First-principles data

crystal & space group & system & method & remark & ⁹¹Zr dipolar hyperfine term T (A∥ = a_iso + 2T) [MHz] \\
\hline
monoclinic ZrO2 & P21/c & hydrogen in an interstitial position paired with nitrogen at the oxygen position, charge -1, spin 1/2, on the O site with 3 Zr at a mean 2.09 Å, about C1 symmetry, nucleus: Zr with 7 O at 2.09 to 2.27 Å, 3.3 Å from the atom with the most spin & r2SCAN on HSE06 geometries & hardly checked against measurements for such a metal; this charge is never the stable one; the orbital term is left out, and may be large; the isotropic part lacks core polarization; in a test radical the isotropic part was over 25% off the all-electron value & -5.69 \\
ZrHfO4 & Pc & missing hafnium atom, polar orthorhombic phase, Hf and Zr in alternate (001) planes, charge -1, spin 1/2, about C1 symmetry, nucleus: Zr with 7 O at 2.02 to 2.42 Å, 2.42 Å from the atom with the most spin & r2SCAN on HSE06 geometries & the state is in doubt; the isotropic part lacks core polarization; in a test radical the isotropic part was over 25% off the all-electron value & -1.63 \\